Hf2CS (space group R3m) | WC | heat of formation: -1.42 eV/atom